DFT results

Calculations on Cr at the Σ11 (113)[1-10] symmetric tilt grain boundary of fcc Rh (areal solute density 1/0.84 nm⁻²) with RPBE (remark: the same calculation in r2SCAN missed its lab check) yield a segregation energy at the most stable site, relative to a substitutional site in bulk Rh (negative = favorable segregation) of -0.02 eV.